Calculated properties

compound  space group  system  method  WF [eV]  observed
(001) tetragonal CsRh<sub>2</sub>As<sub>2</sub> surface  I4/mmm  -  r2SCAN+rVV10  1.57  -
(010) orthorhombic Ba<sub>3</sub>Al<sub>2</sub>Ge<sub>2</sub> surface  Immm  -  r2SCAN+rVV10  1.82  -
(211) cubic Ca<sub>3</sub>NPo surface  Pm-3m  -  r2SCAN+rVV10  2.69  -
(10-11) beta-USi<sub>2</sub> surface  -  -  DFT (PBE)  3.97  USi2 (phase not stated): work function 3 eV (thermionic emission)
(001) tetragonal BaIr<sub>2</sub>Sn<sub>2</sub> surface  I4/mmm  -  DFT (PBE)  1.94  -
(001) orthorhombic ScPS surface  Cmce  -  DFT (r2SCAN)  5.73  -
(111) cubic BaSn<sub>3</sub> surface  Pm-3m  -  DFT (PBE)  3.01  -
(0001) hexagonal Pt<sub>3</sub>GaTe<sub>2</sub> surface  P6<sub>3</sub>/mmc  -  DFT (r2SCAN)  4.19  -
(001) tetragonal WAs surface  P4/nmm  -  DFT (PBE)  4.69  -
(011) orthorhombic Tm<sub>2</sub>AlSi<sub>2</sub> surface  Immm  -  DFT (r2SCAN)  3.62  -
MnP-type WP  Pnma  (011) surface  DFT (PBE)  4.94  -
(41-50) rhombohedral Er<sub>3</sub>Pt<sub>4</sub> surface  R-3  -  DFT (r2SCAN)  3.59  -
(121) orthorhombic CaAu<sub>2</sub> surface  Imma  -  DFT (PBE)  3.63  -
Li2HfZrSb2  P-4m2  (001) surface  r2SCAN+rVV10  3.38  -
(103) tetragonal Y<sub>2</sub>BiO<sub>2</sub> surface  I4/mmm  -  r2SCAN+rVV10  3.64  -
(010) CrB-type LaGa surface  -  -  DFT (PBE)  2.54  -